First-principles data

Within rVV10, IrB2 (No. 59) is found to have a density of electronic states g(E) within roughly 0.2 eV on either side of the Fermi level of 0.270 states/eV per atom.

Within HSE06, Ti4CdCu (No. 59) is found to have a density of electronic states g(E) within roughly 0.4 eV on either side of the Fermi level of 0.474 states/eV per atom.

Within r2SCAN+D3(BJ), In4SbSe3(100) (No. 139) (11.8 Å film) is found to have a work function φ of 4.24 eV.

Within HISS, the (10-10) surface of Ti3Cu4Ge2 (P-62m) (5.3 Å film) (remark: doubtful: it includes the strain energy of another functional's geometry) is found to have a surface energy of 2.20 J/m2.

Within r²SCAN, a gold atom occupying an iron lattice site (Au_Fe) in FeSi (No. 221) (1 in 16) (remark: doubtful) is found to have a density of electronic states g(E) within roughly 0.4 eV on either side of the Fermi level of 0.386 states/eV per atom, a spin polarization near the Fermi level of 21.47 %, a total spin moment per cell of 1.806 μB and a largest local spin magnetic moment μ_spin of 0.838 μB.

The (110) surface of Ag3CuAl2 (P4mm) (10.7 Å film) was studied in r²SCAN, where its work function φ equals 4.48 eV.

Within r2SCAN+SOC, Nb3B2(101) (No. 127) (7.2 Å film) is found to have a density of electronic states g(E) within roughly 0.2 eV on either side of the Fermi level of 0.510 states/eV per atom.

Within PBEsol, an indium atom occupying a gold lattice site (In_Au) in Y5Au2Sb (No. 140) (1 in 8) is found to have a density of electronic states g(E) within roughly 0.4 eV on either side of the Fermi level of 0.867 states/eV per atom.

Within HSE06, a phosphorus atom occupying a nitrogen lattice site (P_N) (site 5 of 8) in YSc3Al4N8 (No. 8) (3.12% P) (remark: doubtful: the cells may differ in a second way, such as a distortion that only some of them made, so their differences needn't come from the stated change) is found to have a calculated largest energy gap near the Fermi level of 2.075 eV and a calculated energy gap between occupied and unoccupied states of 2.075 eV.

rock-salt CdS (Fm-3m) was studied in PBEsol, where its shear modulus (VRH average) equals 38.47 GPa, its aggregate Young's modulus Y (VRH) equals 100.2 GPa, its C11 equals 144.0 GPa, its C12 equals 54.32 GPa, its C44 equals 34.71 GPa and its ν_VRH equals 0.302. Experiment gives CdS (P63mc) a Young's modulus of 42 GPa and a Poisson's ratio of 0.38. Experiment gives CdS (hexagonal, P63mc) a shear modulus of 15 GPa (293 K, polycrystal average from single-crystal data).

LaNiGa(11-20) (No. 194) (6.4 Å film) was studied in HSE06, where its work function φ equals 3.34 eV.

The (110) surface of CoAgAl2 (Fm-3m) (4.2 Å film) was studied in WC, where its work function φ equals 4.14 eV.

Within r2SCAN+D3(BJ), YHSe2 (No. 11) is found to have a formation energy of -1.37 eV atom⁻¹.

Na4GaI5 (No. 12) was studied in PBEsol, where its formation energy equals -1.22 eV atom⁻¹.

Within HSE06, the neutral gallium vacancy (V_Ga) in InGaAl4As6 (No. 156) (48-atom cell) (remark: doubtful: the moment doesn't fit the electron count, so bands are partly filled on this k-mesh) is found to have a calculated largest energy gap near the Fermi level of 0.716 eV, a calculated energy gap between occupied and unoccupied states of 0.000 eV, a total spin moment per cell of 2 μB and a largest local spin magnetic moment μ_spin of 0.316 μB.

Within PBEsol, HfSnGeSiO8 (No. 44) is found to have a mean Ge–neighbor distance (6 nearest neighbors) of 1.930 Å.